DFT results

hexagonal tungsten silicide [P6422] | r2SCAN (remark: doubtful: the gap is so narrow that the bands may be crossed or inverted) | computed band gap: 0.13 eV [measured: WSi2 (hexagonal, P6222): band gap = 0.4 eV (film, resistivity vs temperature)]
Ag3CuNi2Sn2 [Amm2], neutral silver monovacancy (V(Ag)) (next to 4 Ag, 4 Ni and 4 Sn), 32-atom cell | r2SCAN | density of states within about 0.4 eV of the Fermi level: 0.482 states/eV per atom
Al2PAs [P3m1], neutral As vacancy, under +1.2% of biaxial strain in the (0001) plane, 36-atom cell, from the pure elements | PW91 (remark: doubtful: it includes the strain energy of another functional's geometry) | defect formation energy: 4.07 eV
AgBa3N [P63/mmc] | WC | energy of formation: -0.50 eV per atom
zinc-blende gallium monoarsenide, (110) facet, 16.0 Å film | MS2 | electron affinity: 4.08 eV [measured: electron affinity = 4.07 eV (single crystal, (110) face, photoelectric threshold minus gap)]
Pt8GeSi3 [C2/m], gallium atom occupying a silicon lattice site (Ga(Si)) (site 1 of 2), 16.7% Ga | PBEsol | density of states within about 0.4 eV of the Fermi level: 0.287 states/eV per atom
GaAlS3 [C2/m] | PW91 (remark: doubtful: it includes the strain energy of another functional's geometry) | energy of formation: -0.80 eV per atom
Cu2WS2Se2 [Cmm2] | PBEsol+U | hole mass (harmonic mean over directions): 0.697 m_e
Zn2SeTe [P3m1], neutral tellurium self-interstitial (Te(i)), 36-atom cell, from the pure elements | MACE-MPA-0 (machine-learned potential) | defect formation energy: 2.12 eV
Nb4NiSi [P4/mcc], platinum atom occupying a nickel lattice site (Pt(Ni)), 1 in 4 | PBEsol | density of states within about 0.4 eV of the Fermi level: 0.860 states/eV per atom
orthorhombic NiGe [Pnma], (010) surface, 8.6 Å film | PBEsol | computed band gap: 0.00 eV
SrSnP, film, in (100) orientation,, about 9 Å thick (on the ordered crystal's own axes), with Sb for the outermost Sn | PBE+D3(BJ) | density of states within about 0.2 eV of the Fermi level: 0.453 states/eV per atom
hafnium zirconate [I-4m2], yttrium atom occupying a zirconium lattice site (Y(Zr)), 20% Y | r2SCAN | computed gap between filled and empty levels: 0.000 eV
matlockite PbFCl, neutral lead monovacancy (V(Pb)), 24-atom cell, from the pure elements | LDA (remark: doubtful: it includes the strain energy of another functional's geometry) | defect formation energy: 5.87 eV
CdHgZnTe3 [P3m1] | MACE-MPA-0 (machine-learned potential) | elastic constant C44: 12.02 GPa | Poisson's ratio (Hill average): 0.329 | longitudinal speed of sound in a polycrystal: 3.028 km/s | transverse speed of sound in a polycrystal: 1.530 km/s | elastic Debye temperature: 156.9 K
MoSeTe [P-3m1], sheet, 1 layer | PBE (remark: doubtful) | ionization potential: 5.47 eV